DFT results

Task: estimate the r2SCAN+U result for sillenite-type VBi12O20.
Answer: shear modulus 28.7 GPa, Young's modulus 72.7 GPa, Poisson ratio 0.27, density 8.86 g/cm³, hydrostatic bulk modulus 52.3 GPa and universal anisotropy index 0.17

Q: What does r2SCAN+rVV10 give for InLaAs (P4/nmm)?
A: The shear modulus is 29.8 GPa, the Young's modulus is 77.0 GPa, the Poisson ratio is 0.29, the density is 6.45 g/cm³, the hydrostatic bulk modulus is 61.9 GPa and the universal anisotropy index is 3.0.